We ran HSE on As replacing the dangling-bond Si (backed by two Si and one O) near HfO2 on Si(001) (interface 1 (HfO2 on the upper Si(001) face), 0.5 Å into the Si) (remark: one site in one model; not checked against measurements) and found that its passivation reaction energy (negative if exothermic) exchanging atoms with grey As and Si (Fermi level at mid-gap of Si) is -0.15 eV.